Calculated properties

SnCdTeSe (space group P-6m2), using the CdGeTeSe cell parameters | rev-vdW-DF2 | average nearest-neighbor distance 2.770 Å | mean distance between the tin site and the 4 closest atoms 2.855 Å
CuAgCo2 (space group Cm) | r2SCAN meta-GGA (remark: doubtful: it includes the strain energy of another functional's geometry) | E_form 0.32 eV/atom